Calculated properties

Formula & Space group & Case & Theory & Remark & Result \\
\hline
dinickel silicide & No. 194 & in the unit cell of Pd2Si & optB86b-vdW & - & net spin moment 0.00 μB/atom \\
intermetallic Nb2MoAl7Co & No. 8 & - & PET-OMat-S (machine-learned potential) & - & G_Hill 70.96 GPa; polycrystalline Young's modulus (Hill) 181.2 GPa; Poisson's ratio from the Hill-averaged bulk and shear moduli 0.277; speed of sound (longitudinal, polycrystalline) 6.647 km s⁻¹; speed of sound (shear waves, polycrystal) 3.694 km s⁻¹; θ_D^el 492.6 K \\
Ga3AgAsPSe2 & No. 3 & Pmm2 ordering & hybrid DFT (HSE06) & - & V/N 23.3 Å3/atom \\
Zn3MgS3Te & No. 156 & under +4.5% shear between [0001] and [1-100] & DFT (r2SCAN) & - & average electron effective mass 0.21 m₀ \\
hafnium nickel gallium nitride Hf4NiGaN2 & No. 187 & - & PET-OMat-S (machine-learned potential) & - & bulk modulus 163 GPa \\
lead mercury zinc selenide PbHgZnSe3 & No. 156 & - & TASK & - & average electron effective mass 0.21 m₀ \\
CZGS & No. 40 & - & MACE-MPA-0 (machine-learned potential) & - & V/N 19.3 Å3/atom \\
Li4OBr2 & No. 139 & +2% biaxial strain in (110), no Poisson relaxation & DFT (LDA) & - & average electron effective mass 0.42 m₀ \\
CuZnO2 & P3m1 & - & DFT (LDA) & - & density of states within about 0.2 eV of the Fermi energy 0.703 states/eV per atom; average Fermi velocity 2.098 10⁵ m/s \\
LuScCu2O2Se2 & P4mm & -4.5% uniaxial strain along [110] & DFT (r2SCAN) & - & average strain perpendicular to the loading direction 1.451 % \\
Pb7SiC4 & P3m1 & at 8 GPa & rev-vdW-DF2 & - & density of states within about 0.4 eV of the Fermi energy 0.320 states/eV per atom \\
iron indium sulfide Fe2InS2 & No. 139 & - & DFT (r2SCAN) & - & enthalpy of formation -0.21 eV per atom \\
intermetallic AuAg & No. 11 & - & HISS & - & V/N 17.6 Å3/atom \\
CuTi2Sb3 & P-4m2 & - & PBEsol+DMFT & - & largest persistent d-electron local moment in the paramagnet 0.245 μ_B; maximum short-time (τ = 0) d-shell moment 1.665 μ_B; quasiparticle mass enhancement 1.210 \\
lead bismuth sulfide PbBi2S4 & No. 166 & - & GAM & - & average electron effective mass 0.27 m₀ \\
TiHfCN & P4/mmm & - & DFT (PBEsol) & - & θ_D^el 679.2 K \\
cubic perovskite rubidium trichloromanganate & - & - & revTPSS & - & net spin moment 0.00 μB/atom \\
titanium platinum selenide Ti2PtSe6 & No. 12 & external pressure of 4.5 GPa & HSE06+D3(BJ) & - & density of states within about 0.2 eV of the Fermi energy 0.058 states/eV per atom \\
intermetallic HfWMn4 & No. 216 & [111] axis strained uniaxially by +4.5% & DFT (r2SCAN) & doubtful: the average over energy may be far from the value at the Fermi level itself, and can even change the other way & density of states within about 0.2 eV of the Fermi energy 1.469 states/eV per atom \\
HgPbBaO2I2 & No. 8 & - & DFT (r2SCAN) & - & bulk modulus 29 GPa \\
intermetallic Mo2IrAg2Pt3 & No. 25 & - & PET-OMat-S (machine-learned potential) & - & minimum optical phonon frequency ω_min at the Γ point (imaginary modes negative) 43.53 1/cm \\
intermetallic Ag3Al4 & No. 166 & - & DFT (PBEsol) & - & V/N 16.3 Å3/atom \\
NaTaO2 & P63/mmc & - & vdW-DF-C09 & - & average electron effective mass 2.32 m₀ \\
Co2Cu & I4/mcm & - & DFT (PBEsol) & - & enthalpy of formation 0.42 eV per atom \\
cobalt nickel vanadium sulfide Co4NiVS8 & No. 160 & +2% biaxial strain parallel to (0001) & MACE-MPA-0 (machine-learned potential) & - & V/N 15.2 Å3/atom \\
triiron boride & No. 121 & -3% biaxial strain parallel to (001) & HISS & - & theoretical band-gap energy 0.00 eV \\
Mg3Hg2STe4 & R3m & - & LAK & - & theoretical band-gap energy 0.81 eV \\
YHf4Mn5 & P4/mmm & - & DFT (r2SCAN) & - & net spin moment 0.79 μB/atom \\
intermetallic La2CoIn8 & No. 123 & - & hybrid DFT (HSE06) & - & single-crystal elastic constant C33 116.9 GPa; single-crystal elastic constant C44 35.09 GPa; Poisson's ratio from the Hill-averaged bulk and shear moduli 0.251; speed of sound (longitudinal, polycrystalline) 3.836 km s⁻¹; speed of sound (shear waves, polycrystal) 2.213 km s⁻¹; θ_D^el 251.4 K \\
intermetallic HfZrNi2Au & No. 65 & +1% biaxial strain parallel to (001) & PET-OMat-S (machine-learned potential) & - & E_strain 1.590 meV per atom; half-trace of the in-plane stress tensor (compression negative) 1.608 GPa \\
Lu3PBi2 & No. 164 & -2.25% biaxial strain in (0001), no Poisson relaxation & vdW-DF-cx & - & density of states within about 0.2 eV of the Fermi energy 0.239 states/eV per atom \\
gold copper germanide Au4Cu4Ge & No. 139 & - & HSE12s & - & theoretical band-gap energy 0.00 eV \\